Computed values

* Zr4RhGe (space group I422), (100) surface, 6.5 Å film: PBEsol WF 3.38 eV
* TiRh2Al (space group #139), (100) surface, film thickness 8.2 Å: LDA WF 4.67 eV
* Mg5Y (space group #155), (10-10) surface, film thickness 9.6 Å: mTASK WF 2.87 eV
* AgInSn (space group #160), (11-20) surface, film thickness 6.7 Å: r2SCAN (remark: doubtful) WF 4.13 eV
* Rh5Pt (space group P4/mmm), (110) surface, 3.8 Å film: MS0 WF 5.46 eV
* Pd5S2 (space group C2/c), (001) surface, 5.3 Å film: HSEsol WF 5.63 eV
* Ir2PdGa3 (space group #123), (110) surface, film thickness 4.1 Å: HSE06 WF 4.94 eV
* ScPt5Zn4 (space group P4/mmm), (110) surface, 8.2 Å film: r2SCAN WF 4.45 eV
* FeCo5Ni12 (space group #65), (100) surface, film thickness 10.4 Å: r2SCAN WF 4.72 eV
* Nb3Ag2 (space group #139), (110) surface, film thickness 9.5 Å: r2SCAN WF 4.45 eV
* Fe2Pd8Ag (space group #12), (100) surface, film thickness 19.8 Å: HSE06 WF 4.31 eV
* Sc3Co2Zn (space group #123), (101) surface, film thickness 8.9 Å: PBEsol WF 3.58 eV
* Hf2SiAsTe2, neutral V_Si center in a sheet, cell size N_atoms = 54: r2SCAN (remark: doubtful) WF 4.53 eV
* ScBiSe (space group #129), (110) surface, film thickness 8.1 Å: LDA WF 3.98 eV
* Sc5In2Al (space group #139), (100) surface, film thickness 4.5 Å: r2SCAN WF 3.20 eV
* La6NO5 (space group #12), (010) surface, film thickness 10.9 Å: HSEsol WF 2.77 eV
* RhGe4 (space group P3121), (10-10) surface, 8.9 Å film: WC WF 4.38 eV
* Sc6PtTe2 (space group #189), (10-10) surface, film thickness 20.1 Å: LDA WF 2.82 eV
* Ta5W3 (space group #123), (110) surface, film thickness 4.6 Å: optB88-vdW WF 4.30 eV
* V8Au (space group #139), (110) surface, film thickness 6.3 Å: rev-vdW-DF2 WF 4.75 eV
* Ni2HfGe2 (space group #139), (100) surface, film thickness 7.6 Å: HSE06 WF 4.57 eV
* Ti5Te4 (space group #87), (101) surface, film thickness 13.8 Å: r2SCAN+SOC WF 3.65 eV
* NbCo3Al2 (space group #123), (101) surface, film thickness 10.6 Å: r2SCAN+rVV10 WF 4.16 eV
* PtPdNi2, (11-20) film, about 8 Å thick, with Co for the outermost Pd: HSE06 WF 4.37 eV